First-principles data

[r2SCAN+rVV10] β-phase Ga₂O₃ (010) facet with a hydroxyl layer of 5.8 terminally bound and 5.8 bridge-bonded OH per nm², surface Ga atom (bonded to 5 O, and to N of the adsorbate; 1.7 Å below the adsorbate-free surface's top heavy atom) beside the adsorbed product of the step O-H* + Ti(NMe2)4 → O-Ti(NMe2)3* + HNMe2, coverage 0.73 per nm² (remark: the product may have lower forms): d_min(Ga–O) = 1.92 Å, maximum Ga–O bond length = 2.10 Å, Ga–N bond length to the adsorbate = 2.08 Å